DFT results

Compound & Space group & Functional & r2SCAN frequency of the softest cell-doubling mode (imaginary shown as negative) [cm^-1] & Largest vibrational wavenumber at the Brillouin-zone centre (r2SCAN, LO shift omitted) [cm^-1] & Lowest zone-centre optical mode frequency calculated with r2SCAN (negative if imaginary) [cm^-1] & Mean vibrational frequency from the r²SCAN functional [cm^-1] & ZPVE (r²SCAN) [meV per atom] & Ratio of upper to lower edge energy of the lowest-energy phonon gap with the r2SCAN meta-GGA (taken as 1 if gapless) \\
\hline
Y2Ir2Sn & C2/c & r²SCAN+rVV10, harmonic & 35 & 198 & 67 & 121 & 22.5 & 1.04 \\